Simulation summary

Q: What does PBEsol give for a (100) film of RuCoNiAl (about 7 Å thick, with Ir for the outermost Al)?
A: The vacuum work function is 5.11 eV.

Task: estimate the HSEsol result for a D019 Co₃Pt(0001) slab (P6₃/mmc) (film 6.1 angstroms in thickness) (remark: doubtful: it includes the strain energy of another functional's geometry).
Answer: surface energy σ 1.62 J/m^2

Q: What does HSE06 give for a neutral vacant Y site (next to 2 Sn and 4 Te) in tetragonal Y₅SnTe₄ (I4/m) (30 atoms per supercell, pure elements as reference) (remark: doubtful: it includes the strain energy of another functional's geometry)?
A: The defect formation enthalpy ΔHf is 1.66 eV.

Q: What does PBEsol give for monoclinic Cu₂ZrSSeTe (C2/m)?
A: The Hill shear modulus is 19.74 GPa, the Young's modulus (Voigt–Reuss–Hill average) is 51.67 GPa, the Poisson's ratio (Voigt–Reuss–Hill average) is 0.309, the vL (polycrystal) is 3.523 km/s, the S-wave velocity of the polycrystalline material is 1.852 km/s and the θD from the mean sound velocity is 220.1 K.